DFT results

Pd4Ag4Au (I4/mmm) by r2SCAN → mass per unit volume 12.04 g/cm³, signed distance to the hull of all other phases (positive above) 6 meV atom⁻¹, cohesive energy Ec 3.57 eV atom⁻¹, DOS(EF) 0.41 per eV per atom
Ca3LaN3 (P63/mmc), (21-30) surface by r2SCAN → surface formation energy 0.91 J/m2
AgAuSc2O4 (Pmmn) by HSE06 → calculated VBM–CBM gap 3.19 eV
Mo-Ni-Cu-Tl compound MoNi4Cu2Tl (I-4m2, no. 119) by r2SCAN → volume 13.8 Å3/atom
niobium tungsten boride (Nb11WB12) (Imm2, no. 44) by r2SCAN → net magnetic moment μ 0.00 μ_B/atom
strontium indium gallium arsenide (Sr3In4Ga2As6) (C2/m, no. 12) by r2SCAN → mass per unit volume 5.33 g/cm³, signed distance to the hull of all other phases (positive above) 22 meV atom⁻¹, cohesive energy Ec 3.30 eV atom⁻¹, DOS(EF) 0.00 per eV per atom
CsSc4SnO2Te2 (P-3m1), (01-11) surface by r2SCAN → WF 2.92 eV
WCo6Ge (Fm-3m), (331) surface by r2SCAN → surface formation energy 2.33 J/m2